Computed values

Within r2SCAN, Ti2GeSi (space group No. 11) is found to have a maximum phonon energy of 57 meV.

Ca2Pt2Cd (space group Immm) was studied in r2SCAN, where its maximum phonon energy equals 29 meV.

Within r2SCAN, SrIr2Ge2 (strontium iridium germanide) (space group No. 139) is found to have a maximum phonon energy of 31 meV.

Within PBEsol + spin-orbit coupling, CuAl2-type Ta2Ni (space group No. 140) is found to have a maximum phonon energy of 43 meV.

Within r2SCAN, the La-Al compound LaAl4 (space group No. 139) is found to have a maximum phonon energy of 48 meV.

Hf2TiN (space group Immm) was studied in PBEsol + spin-orbit coupling, where its maximum phonon energy equals 80 meV.

NbNiB (niobium nickel boride) (space group No. 63) was studied in r2SCAN, where its maximum phonon energy equals 100 meV.

Within r2SCAN, the Ca-Ni-Cu compound CaNiCu2 (space group No. 166) is found to have a maximum phonon energy of 33 meV.

Within r2SCAN, Ni2GeSi (space group No. 11) is found to have a maximum phonon energy of 50 meV.

Sc5GeS5 (space group No. 12) was studied in r2SCAN, where its maximum phonon energy equals 41 meV.

Within r2SCAN, Ca2Pd3Ge (calcium palladium germanide) (space group No. 166) is found to have a maximum phonon energy of 30 meV.

Within r2SCAN, Mg2PtAg (space group Fm-3m) is found to have a maximum phonon energy of 37 meV.

SrPdP (strontium palladium phosphide) (space group No. 194) was studied in r2SCAN, where its maximum phonon energy equals 38 meV.

Within PBEsol + spin-orbit coupling, the Li-Cd-Sn compound Li2CdSn (space group No. 225) is found to have a maximum phonon energy of 42 meV.

Within PBEsol on HSE06 bands + spin-orbit coupling, mobile holes (h⁺) in Ga3AlP4 (gallium aluminum phosphide) (space group No. 215) is found to have a maximum phonon energy of 56 meV.

Within r2SCAN, the Y-Ni-Zn compound Y2NiZn (space group No. 11) is found to have a maximum phonon energy of 23 meV.

Mg17Al12 (space group I-43m) was studied in r2SCAN, where its maximum phonon energy equals 41 meV.

Holes in BeO (space group P42/mnm) was studied in PBEsol on HSE06 bands + spin-orbit coupling (remark: The power factor isn't converged with the carriers' mesh of wavevectors), where its maximum phonon energy equals 144 meV.

Within r2SCAN, Sr3Pd4Ge4 (strontium palladium germanide) (space group No. 71) is found to have a maximum phonon energy of 29 meV.

Within r2SCAN, V3B2 (space group P4/mbm) is found to have a maximum phonon energy of 96 meV.

Holes in wurtzite MgTe (space group P63mc) was studied in PBEsol on HSE06 bands + spin-orbit coupling, where its maximum phonon energy equals 36 meV.

Within r2SCAN, Ti3SnC2 MAX phase (space group No. 194) is found to have a maximum phonon energy of 83 meV.

Within r2SCAN, L12 NbRh3 is found to have a maximum phonon energy of 32 meV.

ZrCuGeAs (space group No. 129) was studied in r2SCAN, where its maximum phonon energy equals 30 meV.